DFT results

clean W(110), surface W atom (bonded to 10 W, and to 2 C and Mg of the adsorbate; 0.2 Å above the adsorbate-free surface's top heavy atom; one of 2 alike) beside intact adsorbed MgCp2, coverage 0.88 per nm²
functional: RPBE ΔSCF on r2SCAN+rVV10 geometries
remark: its lab check passed, but had no case like this; partly dissociated, with a bond stretched by over 18%
EB(W 4f7/2) (EF = 0, calibrated to one experimental line): 31.29 eV
ΔEB(W 4f7/2) relative to the substrate line: -0.10 eV